First-principles data

- tetragonal (P42/nmc) HfO₂ doped with 12.5 at.% Ce (cation basis), in-plane lattice fixed to the polar phase's (001) plane at +2% biaxial strain, most stable orientation of this phase, one Hf₂₈Ce₄O₆₄ special quasirandom structure: r2SCAN+rVV10 (remark: not checked against measurements; the tetragonal cell is distorted, and is tetragonal only on average) pseudocubic lattice parameter, shortest axis 5.144 Å, intermediate pseudocubic lattice parameter 5.174 Å, longest pseudocubic lattice parameter 5.378 Å
- monoclinic P21/c ZrO₂ with 3.12% cation-site Ba doping and 1.56% of O sites vacant for charge compensation, in-plane lattice fixed to the polar phase's (111) plane at +3% biaxial strain, most stable orientation of this phase, one Zr₃₁BaO₆₃ special quasirandom structure: LDA (remark: not checked against measurements) pseudocubic lattice parameter, shortest axis 4.958 Å, intermediate pseudocubic lattice parameter 5.123 Å, longest pseudocubic lattice parameter 5.329 Å
- orthorhombic antipolar polymorph of HfO₂ with Pbca symmetry, polar-phase (011) in-plane lattice, ε∥ = +1%, this phase in its lowest-energy epitaxial orientation: r2SCAN+rVV10 (remark: not checked against measurements) pseudocubic lattice parameter, shortest axis 4.993 Å, intermediate pseudocubic lattice parameter 5.057 Å, longest pseudocubic lattice parameter 5.283 Å
- antipolar orthorhombic (Pbca) ZrO2 with Al on 6.25% of the cation sites, Gd on 6.25% of the cation sites and compensating vacancies on 3.12% of the O sites, stress-free, one quasi-random Zr28Al2Gd2O62 cell: r2SCAN+rVV10 (remark: not checked against measurements) pseudocubic lattice parameter, shortest axis 5.065 Å, intermediate pseudocubic lattice parameter 5.089 Å, longest pseudocubic lattice parameter 5.220 Å
- monoclinic (P21/c) HfO2 with Si on 3.12% of the cation sites and Sn on 3.12% of the cation sites, stress-free, one quasi-random Hf30SiSnO64 cell: r2SCAN+rVV10 (remark: not checked against measurements) pseudocubic lattice parameter, shortest axis 5.087 Å, intermediate pseudocubic lattice parameter 5.136 Å, longest pseudocubic lattice parameter 5.304 Å
- monoclinic P21/c HfO₂ with 3.12% cation-site Ca doping and 1.56% of O sites vacant for charge compensation, in-plane lattice fixed to the polar phase's (001) plane at +3% biaxial strain, most stable orientation of this phase, one Hf₃₁CaO₆₃ special quasirandom structure: LDA (remark: not checked against measurements) pseudocubic lattice parameter, shortest axis 5.043 Å, intermediate pseudocubic lattice parameter 5.130 Å, longest pseudocubic lattice parameter 5.341 Å
- polar orthorhombic (Pca21) ZrO2 with Si on 6.25% of the cation sites, clamped to the polar phase's (001) plane at +2% biaxial strain, in its own lowest orientation, one quasi-random Zr30Si2O64 cell: PBEsol (remark: not checked against measurements; the best-oriented polar phase is strongly distorted) pseudocubic lattice parameter, shortest axis 4.979 Å, intermediate pseudocubic lattice parameter 5.139 Å, longest pseudocubic lattice parameter 5.396 Å
- tetragonal (P42/nmc) ZrO2 with Y on 3.12% of the cation sites and F on 1.56% of the anion sites, stress-free, one quasi-random Zr31YO63F cell: PBEsol (remark: not checked against measurements) pseudocubic lattice parameter, shortest axis 5.079 Å, intermediate pseudocubic lattice parameter 5.079 Å, longest pseudocubic lattice parameter 5.186 Å